Q: What does r²SCAN give for Ni4BeAs (P-6)?
A: The energy of formation is -0.22 eV/atom.

Task: estimate the r²SCAN result for tetragonal Co9NiH2 (P4/m, No. 83).
Answer: energy of formation 0.06 eV/atom

Q: What does r²SCAN give for orthorhombic Ba2Cu2PdO5 (Cmmm, No. 65)?
A: The energy of formation is -1.60 eV/atom.

Q: What does r²SCAN+rVV10 give for orthorhombic Cd3AsI3 (Pmm2, No. 25)?
A: The energy of formation is -0.50 eV/atom.

Q: What does r²SCAN give for AlSeI (Pmn21)?
A: The energy of formation is -0.91 eV/atom.

Q: What does r²SCAN give for CeIrIn5 (P4/mmm)?
A: The energy of formation is -0.52 eV/atom.

Task: estimate the r²SCAN result for rhombohedral palladium difluoride (R-3m, No. 166).
Answer: energy of formation -1.18 eV/atom
When PdF2 (phase not stated) is measured, the formation enthalpy is -112 kcal/mol (298 K).

Task: estimate the r²SCAN result for Rb2CuScF6 (Fm-3m).
Answer: energy of formation -3.16 eV/atom

Task: estimate the r²SCAN result for monoclinic LuHS2 (P2_1/m, No. 11).
Answer: energy of formation -1.48 eV/atom

Q: What does r²SCAN give for hexagonal Li4HgAs2 (P6_3/mmc, No. 194)?
A: The energy of formation is -0.63 eV/atom.

Q: What does r²SCAN give for monoclinic BaTlAsP6 (P2_1/m, No. 11)?
A: The energy of formation is -0.38 eV/atom.

Task: estimate the r²SCAN result for triclinic Y2Mn3N4 (P-1, No. 2).
Answer: energy of formation -1.12 eV/atom

Task: estimate the PBEsol result for tetragonal ScVH6 (P4/mmm, No. 123).
Answer: energy of formation -0.24 eV/atom

Q: What does r²SCAN give for Ca2ReTcO6 (P21/c)?
A: The energy of formation is -2.38 eV/atom.

Q: What does r²SCAN+rVV10 give for rhombohedral TlPbF3 (R-3c, No. 167)?
A: The energy of formation is -2.22 eV/atom.

Q: What does r²SCANh give for monoclinic Ca2P3I (C2/c, No. 15)?
A: The energy of formation is -1.06 eV/atom.

Task: estimate the r²SCAN result for rhombohedral KErTe2 (R-3m, No. 166).
Answer: energy of formation -1.64 eV/atom

Task: estimate the r²SCAN+rVV10 result for monoclinic Na2BeB2O5 (C2/c, No. 15).
Answer: energy of formation -2.59 eV/atom

Q: What does r²SCAN give for LaCu3Ni4O12 (Im-3)?
A: The energy of formation is -1.29 eV/atom.

Q: What does r²SCAN give for Ba(NH2)2 (C2/m)?
A: The energy of formation is -0.60 eV/atom.
Experiment gives Ba(NH2)2 (Cc) a formation enthalpy of -78.9 kcal/mol, or -0.489 eV/atom (298 K).

Q: What does r²SCAN give for triclinic TaReO2(PO4)2 (P-1, No. 2)?
A: The energy of formation is -2.36 eV/atom.

Task: estimate the HSE06+D3 result for tetragonal Pt2SBr2 (I-4m2, No. 119).
Answer: energy of formation -0.41 eV/atom

Q: What does r²SCAN give for orthorhombic lanthanum sulfochloride (Pnma, No. 62)?
A: The energy of formation is -2.62 eV/atom.

Q: What does PBE give for orthorhombic Rb2NaCuCl4 (Fddd, No. 70)?
A: The energy of formation is -1.48 eV/atom.

Task: estimate the vdW-DF3-opt2 result for rhombohedral potassium lanthanum tetrafluoride (R-3m, No. 166).
Answer: energy of formation -3.85 eV/atom

Task: estimate the PBE0 result for rhombohedral Na2Sr2NCl3 (R-3m, No. 166).
Answer: energy of formation -1.73 eV/atom

Task: estimate the r²SCAN result for cubic SrRuO3 (Pm-3m).
Answer: energy of formation -2.02 eV/atom

Q: What does r²SCAN give for LaCu3Ga4O12 (C2/m)?
A: The energy of formation is -1.73 eV/atom.

Q: What does r²SCAN+rVV10 give for KZn4As3 (R3m)?
A: The energy of formation is -0.35 eV/atom.

Q: What does r²SCAN give for tetragonal Li2SrCa2 (I4/mmm, No. 139)?
A: The energy of formation is 0.09 eV/atom.

Q: What does r²SCAN+U give for monoclinic Cr2SnO8 (C2/m, No. 12)?
A: The energy of formation is -1.64 eV/atom.

Task: estimate the r²SCAN result for SrMg2(PO4)2 (P-3).
Answer: energy of formation -2.93 eV/atom